Simulation summary

| formula | symmetry | functional | mean distance from the Ti site to its 2 nearest neighbours [Å] |
|---|---|---|---|
| Pt2TiS4Te2 | C2/m | r2SCAN+D3(BJ) | 2.431 |